La2MgO4 (Cmce) by PBE0 -> formation energy from the elements -3.3 eV per atom
trigonal AlCu3Ga3 (P-3m1) by PBEsol -> formation energy from the elements -0.1 eV per atom
(001) orthorhombic Pd7Zn8 surface (Immm) by r²SCAN -> vacuum work function 3.4 eV
trigonal Cu4Sn11Te13 (P-3m1) by r²SCAN -> calculated energy band gap 0.1 eV
tetragonal Ag2AsK (I41/amd) by HSE06+D3 -> formation energy from the elements 0.0 eV per atom
monoclinic Ag3BrRu4Te9 (P21), gap: HSE06, wavelength: 365, period: 100, width: 30, height: 150 by Meep, on r2SCAN+rVV10 -> polarization extinction ratio (PER) of the wire grid at 365 nm 43.4 dB, wire-grid transmission for the passed polarisation at 365 nm 62 %
rhombohedral Sb2Se2Te (R3m), temperature: 600, bands: hse06, carriers: electrons, doping: 19 by strained cells' stresses (r2SCAN+rVV10) -> longitudinal elastic constant supplied to AMSET 62 GPa
hexagonal InPTi2 (P63/mmc) by r²SCAN -> D_calc 5.53 g/cm³, decomposition energy (negative if stable) 96 meV/atom, cohesive energy 4.59 eV per atom, Fermi-level density of states 0.41 per eV per atom
LiTi4Ru6SnSb3 (R3m) by r2SCAN+rVV10 -> mh* along the heaviest direction 3.55 mₑ, VB1–VB2 splitting at the VBM 0.00 eV, smallest separation ΔE_min to the next band for near-edge hole states 0.00 eV, energy separation between the VBM and the opposite-spin valence band edge 0.00 eV
Co3BeSi4 (R3m) by r²SCAN -> average volume per atom 12 Å^3/atom
Cs2SnTe4 (C2) by DD-RSH-CAM with spin-orbit coupling -> calculated energy band gap 2.3 eV
rhombohedral As4Ba2BrPr3 (R-3m) by r2SCAN+rVV10 -> formation energy from the elements -1.8 eV per atom
Lu3Sc2Al3O12 (Ia-3d) by r²SCAN -> bulk modulus 178 GPa
monoclinic O2Se (P21) by r2SCAN+rVV10 -> D_calc 4.15 g/cm³, decomposition energy (negative if stable) 51 meV/atom, cohesive energy 3.50 eV per atom [experiment: O2Se (selenolite, P42/mbc): density = 4.162 g/cm³]
CdZnAs4 (F222), temperature: 600, bands: hse06, carriers: electrons, doping: 19 by phonons at Γ and the response to a field (r2SCAN+rVV10) -> DC dielectric constant specified in the AMSET settings 18.6, effective polar optical phonon energy ħω_po 15 meV
cubic Ac3S2Sb2 (I213) by r2SCAN, from the Fermi surface -> average Drude plasma frequency 2.18 eV
tetragonal AsSiTi (P4/nmm) by PBEsol -> average volume per atom 15 Å^3/atom
monoclinic Cs3Na2O8TlV2 (Pm) by r²SCAN -> magnetic moment per atom 0.0 μB/atom
Sc2S3 (C2/m) by r²SCAN -> bulk modulus 61 GPa
Pt16Sn15S17 (R3) by r²SCAN -> magnetic moment per atom 0.0 μB/atom
wurtzite BeTe (P63mc) by r²SCAN -> average volume per atom 23 Å^3/atom
cubic BaKMoO6Y (F-43m), temperature: 900, bands: hse06, carriers: electrons, doping: 19 by strained cells' levels (r2SCAN, without spin-orbit coupling) -> deformation potential Ξ of the conduction band 0.5 eV
K2SnNb3O8F (Cm) by r²SCAN -> magnetic moment per atom 0.0 μB/atom
orthorhombic AlLiSi2Sr2 (Ibam) by r2SCAN with spin-orbit coupling -> E_inv (r2SCAN, negative for inverted bands) 0.09 eV